Computed values

formula; functional; remark; result
amorphous Co75B14Fe11; r2SCAN meta-GGA; a learned potential made the glass; "harmonic heat capacity (100 K) 0.230 J/(g K); harmonic heat capacity (150 K) 0.321 J/(g K); harmonic heat capacity (200 K) 0.373 J/(g K); harmonic heat capacity (250 K) 0.404 J/(g K); harmonic heat capacity (300 K) 0.424 J/(g K); harmonic heat capacity (400 K) 0.447 J/(g K)"
amorphous ZrO2–SiO2–Y2O3 (53.4 mol% ZrO2, 33 mol% SiO2, 13.6 mol% Y2O3); r²SCAN+rVV10; "a learned potential made the glass; this method failed its lab check; its conductivities tend to be low"; Allen-Feldman thermal conductivity (600 K) 0.996 W/(m K)